First-principles data

r2SCAN with HSE06 band edges predicts that La on Ba's site in Ba2Bi2O7 (Imma) (site 4a at 0 0 0) (remark: further charges may be stable; Its formation energy is below zero at every Fermi level, so either the crystal takes up this defect in bulk, or a competing phase that would limit it isn't listed) has a transition level above valence band (+1/0) of 1.42 eV and a transition level below conduction band (+1/0) of 0.01 eV.
r2SCAN with HSE06 band edges predicts that antisite Ta on the Sc sublattice (TaSc) in scandium tantalate (ScTaO4) (Pnc2) (remark: further charges may be stable) has a transition level above valence band (+2/+1) of 4.31 eV, a transition level below conduction band (+2/+1) of 0.93 eV, a transition level above valence band (-1/-2) of 4.91 eV and a transition level below conduction band (-1/-2) of 0.33 eV.
r2SCAN with HSE06 band edges predicts that the Cu vacancy (Vac_Cu) in CuMgVO4 (Cmcm) (remark: further charges may be stable) has a transition level above valence band (0/-1) of 0.54 eV and a transition level below conduction band (0/-1) of 2.10 eV.
DD-RSH-CAM predicts that interstitial Sb in Bi3SbO7 (P-1) has a transition level above valence band (+3/+1) of 3.03 eV and a transition level below conduction band (+3/+1) of 1.15 eV.